First-principles data

| Formula | Symmetry | Case | Theory | Remark | Result | experimental value |
|---|---|---|---|---|---|---|
| rutile (TiO2) | - | fluorine dopant on an oxygen site (F_O), 1 out of 16 | AM05 | doubtful | cell spin magnetic moment 0.280 Bohr magnetons; largest local magnetic moment (spin contribution) 0.049 Bohr magnetons | - |
| rock-salt PbSe | Fm-3m | (110)-oriented surface, thickness t = 17.4 Å | HSE06@PBE | - | calculated smallest direct gap 0.965 eV | bulk PbSe (rocksalt, Fm-3m): smallest direct gap 0.29 eV (300 K, direct) |
| rhombohedral Ga1 Mg1 O4 Sc1 | R3m | - | DFT (PBE) | - | a-axis length 3.333 angstrom; length of lattice vector c 25.33 angstrom; density ρ 4.149 g/cc; avg. NN distance rNN 1.991 angstrom; shortest interatomic distance d_min 1.925 angstrom | - |
| monoclinic HfO2 | - | (001)-oriented surface, thickness t = 10.5 Å | DFT (PBE) | - | E_vac − E_VBM 7.18 eV | - |
| β-Si3N4 | - | - | HSEsol | - | calculated largest energy gap near the Fermi level 5.612 eV; calculated ε(lowest unoccupied) − ε(highest occupied) 5.612 eV | Si3N4 (amorphous): band gap 5.0 eV (approximate value) |
| rock-salt AlAs | Fm-3m | - | r2SCAN meta-GGA | doubtful | density of states within about 0.4 eV of the Fermi energy 0.285 states/eV per atom | - |
| Ge3Si3N8 | Cc | Al substituting for Ge (site 3 of 3), 1 in 6 | DFT (PBE) | doubtful | cell spin magnetic moment 0.497 Bohr magnetons; largest local magnetic moment (spin contribution) 0.073 Bohr magnetons | - |
| InAs | - | (110) film, about 9 Å thick | DFT (PBE) | - | calculated smallest direct gap 0.779 eV | - |
| anti-litharge CuI | - | 2D slab, 2-layer | GLLB-SC | - | calculated smallest direct gap 3.695 eV | bulk CuI (F-43m): band gap 3.1 eV (approximate value) |
| monoclinic La4 O9 Y2 | C2/m | (001)-oriented surface, thickness t = 8.8 Å | DFT-LDA | doubtful: it includes the strain energy of another functional's geometry | surface energy per unit area 0.76 J/m^2 | - |
| hexagonal Au3 Sc1 | P63/mmc | - | r2SCAN meta-GGA | - | calculated energy gap 0.00 eV | - |
| hexagonal Ag1 In1 | P-6m2 | (11-20)-oriented surface, thickness t = 9.7 Å | WC | doubtful: it includes the strain energy of another functional's geometry | surface energy per unit area 0.63 J/m^2 | - |
| Cr1 Ge1 Te3 | - | 2D slab | HSE06 hybrid DFT | - | E_vac − E_VBM 5.20 eV | - |
| berlinite AlPO4 | - | - | DFT (PBE) | - | density ρ 2.452 g/cc; avg. NN distance rNN 1.574 angstrom; a-axis length 5.061 angstrom; length of lattice vector c 11.17 angstrom; average nearest-neighbor distance around P (CN = 4) 1.539 angstrom | density 2.62 g/cm³ (berlinite, calculated from X-ray cell), a = 4.942 Å (berlinite, 298 K, X-ray diffraction) |
| orthorhombic Al1 In1 Mg1 O4 | Imma | neutral vacancy on the magnesium sublattice (V_Mg), 28-atom supercell | PBE+D3(BJ) | - | cell spin magnetic moment 2 Bohr magnetons; largest local magnetic moment (spin contribution) 0.544 Bohr magnetons | - |
| Mo3 Se8 Ta1 | - | bismuth dopant on a molybdenum site (Bi_Mo) (site 2 of 3) in a sheet, 1 out of 9 | DFT (PBEsol) | - | E_vac − EF 5.31 eV | - |
| monoclinic Ge2 Ni1 Pd1 | P21/m | - | DFT (PBE) | - | a-axis length 5.607 angstrom; lattice parameter b 3.550 angstrom; length of lattice vector c 6.095 angstrom; density ρ 8.497 g/cc; avg. NN distance rNN 2.418 angstrom; angle β between the conventional lattice vectors a and c 90.29 degrees | - |
| orthorhombic C1 Ge3 Si2 | Imm2 | (100)-oriented surface, thickness t = 7.2 Å | PBE+D3 | - | surface energy per unit area 1.03 J/m^2 | - |
| hexagonal Al1 Ga1 In2 O6 | P-6m2 | neutral indium-on-gallium antisite defect (In_Ga), 40 atoms per supercell, pure elements as reference | PET-OMat-S+D3(BJ) (machine-learned potential) | - | defect formation enthalpy ΔHf 1.32 eV | - |
| monoclinic K1 Na5 O8 Sb2 | P2 | - | DFT (PBEsol) | doubtful | directional harmonic mean hole mass ⟨1/mh*⟩⁻¹ 3.613 m0 | - |
| ZnGaPS | R3m | (11-20) surface, 3.8 Å film | HSE06@PBE | - | E_vac − E_VBM 6.45 eV | - |
| trigonal C5 Mo3 N1 Nb3 | P31m | bismuth dopant on a niobium site (Bi_Nb), 11.1% Bi doping | r2SCAN meta-GGA | - | a-axis length 5.236 angstrom; length of lattice vector c 5.746 angstrom; average nearest-neighbor distance at the 6-coordinate dopant site 2.475 angstrom; volumetric strain based on volume per atom 1.957 % | - |
| cubic Ag | Fm-3m | substitutional barium (Ba_Ag), 3.7% Ba doping | DFT (PBE) | doubtful: the k-mesh, or the interpolation on it, may be too coarse | density of states within about 0.4 eV of the Fermi energy 0.296 states/eV per atom | - |
| rhombohedral Co3 Ta1 | R-3m | (0001)-oriented surface, thickness t = 16.4 Å | r2SCAN meta-GGA | - | density of states within about 0.2 eV of the Fermi energy 0.548 states/eV per atom; degree of spin polarisation around EF -75.47 %; largest local magnetic moment (spin contribution) 1.352 Bohr magnetons | - |